Computed values

formula & functional & dipole moment [D] & HOMO energy [eV] & calculated HOMO-LUMO gap [eV] & zero-point energy [kJ/mol] & standard entropy at 298 K [J/(mol K)] & harmonic wavenumber of the strongest infrared band [cm-1] \\
\hline
gaseous Sn(tBu)(NMe2)3 & PBE0-D3(BJ) & 1.41 & -5.60 & 5.29 & 959.7 & 632 & 2941 \\